Computed values

tetragonal PrBiSe2Cl2 (space group P4mm, No. 99) was studied in PBE+D3(BJ), where its maximum atom-resolved spin moment equals 1.917 Bohr magnetons.